DFT-PBEsol gives NbN [P63mc] a lowest ω_opt(Γ) (< 0 if imaginary) of 97.66 cm⁻¹. When C (Fd-3m) is measured, the band gap is 5.5 eV (diamond, 300 K). GW (G0W0 from PBE) gives C [Fd-3m] a computed bandgap of 5.56 eV. DFT (r2SCAN) gives TiTaW2 [P4mm] a lowest ω_opt(Γ) (< 0 if imaginary) of 108.2 cm⁻¹. PBE+D3(BJ) gives Na2LiF3 [Immm] an E_f of -2.82 eV/atom. When unstrained AlN (2H, P63mc) is measured, the band gap is 6.2 eV (direct). HSE06@PBE predicts that wurtzite aluminum nitride (-1.5% biaxial strain in the (0001) plane) has a computed bandgap of 5.87 eV. As measured, HfN (fcc, Fm-3m) at ambient pressure has a resistivity of 33 μΩ cm. DFT-PBEsol predicts that rock-salt HfN [Fm-3m] (at 3 GPa) has an intrinsic resistivity at 300 K of 10.7 micro-ohm cm. AM05 predicts that WHfSi [I4mm] has an E_f of -0.29 eV/atom. DFT-PBEsol gives LaZn [Pm-3m] (at 2 GPa) a K0 of 61 GPa.